DFT results

Task: estimate the r2SCAN ΔSCF on r2SCAN+rVV10 geometries result for a Cl atom (in Cl3Hf; bonded to Hf, and to Ti of the surface; one of 2 alike) of the adsorbed product of the step HfCl4 → HfCl3* + Cl* on pristine (101) facet of anatase TiO₂ (surface coverage 0.86 nm⁻²) (remark: its lab check passed, but had no case like this; the product may have lower forms).
Answer: Cl 2p3/2 binding energy (referenced to the vacuum level of the adsorbate-free surface, calibrated to one measured line) 203.73 eV

Task: estimate the r²SCAN result for atomic Ir(ads) on the Ir/Si-terminated (010) plane of MnP-type IrSi (ideal bulk termination) (remark: not checked against measurements; the perfect crystal would probably distort at 0 K; a lower path may exist; may include the magnetism of the slab's underside; uses lower magnetic states in which it wasn't relaxed; this ideal face wouldn't be stable in equilibrium; the crystal distorts easily, so it may depend on the cell).
Answer: Vineyard hopping prefactor ν across [100] 53 THz and absolute value of the imaginary vibrational frequency at the transition state, across [100] 2.2 THz

Task: estimate the optB88-vdW//r2SCAN+rVV10 result for the reaction MoCl5 → MoCl4* + Cl* at a full inhibitor layer of butylamine (bound by BuNH2 → C4H10N* + ½ H2; 5.9 per nm²), less one molecule per cell, on bare Mo(110) (1.54 nm² cell) (remark: not checked against measurements; other bonds change too).
Answer: energy change of reaction from isolated reactants to adsorbed products -4.78 eV

Q: What does r2SCAN on r2SCAN+rVV10 geometries give for an N atom (bonded to 3 C; one of 2 alike) of intact adsorbed 1,3-dimethylimidazol-2-ylidene on Cl-covered Si(100)-p(2×1) with all dimers doubly occupied (one Cl per dimer Si) (surface coverage 0.85 nm⁻²) (remark: a bond of the surface opens)?
A: The Q_Bader of N (ground state) is -1.32 e and the CLS_max − CLS_min for N 1s over like atoms (initial state) is 0.13 eV.

Task: estimate the transition-state theory on r2SCAN+rVV10 result for the reaction WCl5 → WCl4* + Cl* at a full inhibitor layer of aniline (bound by aniline → C6H6N* + ½ H2; 2.0 per nm²), less one molecule per cell, on clean tungsten (110) surface (lateral cell area 1.48 nm², under 10 Pa of gas) (remark: not checked against measurements; the product can fall back, so it assumes a further step that takes 1 s; with estimated vibrations).
Answer: log10 of the net rate per site in s⁻¹ at 250 °C, for this reaction in the absence of competing ones 1.3, log10 of the net rate per site in s⁻¹ at 400 °C, for this reaction in the absence of competing ones 1.0 and log10 of the net rate per site in s⁻¹ at 550 °C, for this reaction in the absence of competing ones 0.8

Task: estimate the scalar-relativistic PBE0 result for a two-atom system of uncharged Rb and Re in free space (lowest electronic state found, classical scattering, repulsive part of the potential, vs. center-of-mass energy) (remark: not checked against measurements).
Answer: MTCS at 100 eV 5.05 Å², MTCS at 300 eV 3.26 Å², MTCS at 1000 eV 1.84 Å² and MTCS at 3000 eV 1.02 Å²

Q: What does r²SCAN give for H interstitial in amorphous InGaZnO₄ (cooling rate 270 K/ps) (N = 168 atoms, sample 4, EF − E_CBM = 0, with respect to ½H₂) (remark: a learned potential made the glass; not checked against measurements; includes a lasting rearrangement of the glass)?
A: The ΔEf of OH adjacent to two trapped electrons at its lowest-energy site (q = -1) is -0.21 eV.

Q: What does r²SCAN give for an isolated 0.64 nm thick (0001) slab of hexagonal Ru (P6₃/mmc) (slab of 3 atomic layers, ordered N adlayer (7.9 atoms/nm²) on the top surface, 300 K, transport along [11̄00]) (remark: not checked against measurements)?
A: The ballistic conductance per unit width is 12.2 G₀/nm, the ballistic conductance per unit cross-sectional area is 1.48 ×10¹⁵ S/m², the ballistic G/A as a fraction of the bulk value is 1.05, the conductivity relative to bulk at the same constant relaxation time is 0.608 and the fraction of the adsorbate-free film's ballistic conductance along the same lattice direction is 0.929.

Q: What does PBE0-D3(BJ) give for gaseous Zn(NEtMe)2?
A: The interatomic distance between the central zinc atom and the nitrogen atom of the ligand is 1.795 Å, the IAO atomic charge at the Zn centre is 1.34 e and the q(Zn) of the central atom from Bader analysis is 1.06 e.

Task: estimate the RPBE//rev-vdW-DF2 result for Rh(211) with adsorbed Rh(CH₂CHCCH₂) (remark: the same calculation in rev-vdW-DF2 missed its lab check).
Answer: E_form (ref. Rh(s), CH₄(g), H₂(g)) 4.41 eV

Task: estimate the LAK ΔSCF on r2SCAN geometries result for a metal with a share of the trapped electrons at interstitial H (charge -1; with two electrons trapped on metals) in a-InGaZnO (In:Ga:Zn = 4:2:3) (remark: not checked against measurements; a learned potential made the glass; without the cell's charged background, about 0.2 eV higher per unit of positive charge; most sites may ionize in a larger cell; some sites include a lasting rearrangement of the glass; most sites are probably less stable than at charge +1).
Answer: ΔEB(In 3d) relative to the In average in the defect-free film (mean of 28 sites where the atom is In) -0.51 eV, min. ΔBE(In 3d) (28 In sites, vs. mean In BE of the defect-free film) -1.06 eV, In 3d binding energy minus its mean over In atoms in the defect-free film, highest of 28 sites where the atom in question is In 0.10 eV, average In 3d binding energy shift of the 8 In atoms coordinated by 3 O, with respect to the In average in the defect-free film -0.48 eV, average In 3d binding energy shift of the 15 In atoms coordinated by 4 O, with respect to the In average in the defect-free film -0.54 eV and average In 3d binding energy shift of the 5 In atoms coordinated by 5 O, with respect to the In average in the defect-free film -0.49 eV

Task: estimate the harmonic transition-state theory on optB88-vdW//rev-vdW-DF2 result for the decomposition of chemisorbed or physisorbed CH₃C(CH)CH₂ to surface-bound CH₃C(CH)CH and H on Al/Ir-terminated IrAl(110) (remark: the same calculation in rev-vdW-DF2 missed its lab check on barriers).
Answer: log10 of the forward rate coefficient in s⁻¹ at 200 °C 9.3, log10 of the forward rate coefficient in s⁻¹ at 300 °C 10.1, log10 of the forward rate coefficient in s⁻¹ at 400 °C 10.7 and log10(k_rev/s⁻¹) at 300 °C, per site at unit coverages 5.8

Task: estimate the r2SCAN+rVV10 result for the reaction HfI2* + F* + SiI4(g) → HfI3* + SiFI3(g) at a top Hf atom (originally bonded to 6 F) on HfF₄(100) (1.52 nm² surface cell) (remark: not checked against measurements; a state may be metastable).
Answer: energy of reaction for ligand uptake 0.43 eV

Q: What does HSE06 on r2SCAN geometries give for a Zn atom (bonded to 3 O and 1 H; to 4 O without the defect; 1.70 Å from the defect) at an O vacancy holding two H (charge 0; as two H on metals; the missing O was bonded to 1 In and 2 Ga; nearest metals Ga at 1.8 Å, In at 2.1 Å, Ga at 2.5 Å, Zn at 3.3 Å and Ga at 3.4 Å) in a-InGaZnO (In:Ga:Zn = 2:3:1) (remark: such values missed their lab check; a learned potential made the glass)?
A: The ⁶⁷Zn NQCC (C_Q) is 19.7 MHz.

Task: estimate the harmonic transition-state theory on RPBE//rev-vdW-DF2 result for the reaction Ni(dmap)2* + O* → Ni(CH3N(CH2)CH2CH(CH3)O)(dmap)* + OH* on Ni(111) (dmap: 1-dimethylamino-2-propoxide).
Answer: log10 of the forward rate constant in s⁻¹ at 200 °C, per site at unit coverages -3.5, log10 of the forward rate constant in s⁻¹ at 300 °C, per site at unit coverages -0.7, log10 of the forward rate constant in s⁻¹ at 400 °C, per site at unit coverages 1.3 and log10(k_rev/s⁻¹) at 300 °C, per site at unit coverages 2.2

Task: estimate the ωB97M-V//ωB97X-D3(BJ) result for the gas-phase reaction HfCpCl3 + Si(OCH3)(OSiH3)3 → Hf(OSi(OSiH3)3)Cl3 + cyclo[CH(CH3)CHCHCHCH] (second reactant: a molecular model of a methoxy group; surface modeled: silica) (remark: another of the model's groups binds in the highest saddle, which may lie too low).
Answer: Eckart tunneling coefficient of the highest-lying transition state at 100 °C 1.3, Eckart tunneling coefficient of the highest-lying transition state at 200 °C 1.2, Eckart tunneling coefficient of the highest-lying transition state at 300 °C 1.1 and Eckart tunneling coefficient of the highest-lying transition state at 400 °C 1.1

Q: What does HSE give for trigonal PtBi₂ (P31m) (r2SCAN-optimized geometry) (remark: without dispersion, so weakly bound layers or chains may lie too far apart)?
A: The Sharvin conductance per unit area through the (0001) plane is 0.265 ×10¹⁵ S/m², the Sharvin conductance per unit area through the (101̄0) plane is 0.228 ×10¹⁵ S/m², the Sharvin conductance per unit area through the (112̄0) plane is 0.234 ×10¹⁵ S/m² and the Sharvin conductance per unit area through the (101̄1) plane is 0.262 ×10¹⁵ S/m².

Task: estimate the PBE0-D3(BJ) result for gaseous AlF2Cl.
Answer: magnitude of the dipole moment 0.51 D, energy of the highest-lying occupied molecular orbital -9.99 eV, calculated ΔE_HOMO-LUMO 8.38 eV, zero-point vibrational correction 17.7 kJ/mol, absolute entropy at 298 K (standard state) 299 J/(mol K) and harmonic vibrational frequency of the most intense IR band 829 1/cm

Q: What does r2SCAN+rVV10//rev-vdW-DF2 give for the reaction Ni(iPr-amd)2(g) + 2 SiH4(g) → NiSi2(s) + 2 CH3CH(CH3)NCCH2(g) + 2 CH3CN(g) + C2H2(g) + 8 H2(g) (iPr-amd: N,N'-diisopropylacetamidinate) (remark: this method missed its lab check, putting depositions too far uphill)?
A: The ΔE_rxn (electronic) is 8.09 eV, the Gibbs free energy of reaction at 200 °C and 1 bar partial pressure of each gas is -0.20 eV, the Gibbs free energy of reaction at 300 °C and 1 bar partial pressure of each gas is -1.63 eV and the Gibbs free energy of reaction at 400 °C and 1 bar partial pressure of each gas is -3.08 eV.

Task: estimate the r2SCAN-D4//ωB97X-D3(BJ) result for dissociative attachment of a free electron to an isolated ZrO molecule to form Zr⁻ and O (remark: not checked against measurements; a ground state's spin is unsure; an atom's spin-orbit lowering may be too small).
Answer: thermodynamic threshold energy at 0 K 7.28 eV

Q: What does ωB97M-V//ωB97X-D3(BJ) give for the gas-phase dissociative ionization e⁻ + CoCl(tmeda) → Co(tmeda)⁺ + Cl + 2 e⁻ (tmeda: tetramethylethylenediamine) (remark: not checked against measurements)?
A: The thermodynamic threshold energy at 0 K is 9.49 eV.

Task: estimate the rev-vdW-DF2 result for Al(CH3CH(CH2)CH3)2(CH3) adsorbed on Al-terminated Al3Ta(110) (remark: a bond is so stretched that an adsorbate may be little more than its pieces).
Answer: minimum Al(ads)-Al(surf) bond distance 2.62 Å, shortest Al-Ta distance (adsorbate Al, surface Ta) 2.76 Å, shortest C-Al distance (adsorbate C, surface Al) 2.11 Å, longest Al–C bond in the adsorbed species 2.18 Å and d_max(C-C) within the adsorbate 1.55 Å

Q: What does r²SCAN give for an In atom (bonded to 5 O at 2.08 to 2.20 Å) in amorphous In-Ga-Zn oxide (In:Ga:Zn = 1:2:1) (defect-free, quenched sample 3) (remark: such values missed their lab check, which had only other elements; a learned potential made the glass; the sign means little, as η is near 1)?
A: The ¹¹⁵In quadrupolar coupling constant C_Q is 170 MHz and the electric-field-gradient (EFG) asymmetry η is 0.98.

Q: What does r2SCAN + Boltzmann transport with a constant relaxation time give for hexagonal LaAu₂ (P6/mmm) (r2SCAN-optimized geometry) (remark: this method missed its lab check on Hall coefficients for a constant mean free path; the lattice has imaginary phonons at 295 K in one or more functionals)?
A: The ordinary low-field Hall coefficient RH for B ∥ a at 295 K (negative for electrons) is 0.215 ×10⁻¹⁰ m³/C, the initial slope dρ_H/dB of the ordinary Hall resistivity at 295 K for B ∥ c (negative if electron-like) is 0.751 ×10⁻¹⁰ m³/C and the direction-averaged ordinary low-field Hall coefficient RH at 295 K (negative for electrons) is 0.394 ×10⁻¹⁰ m³/C.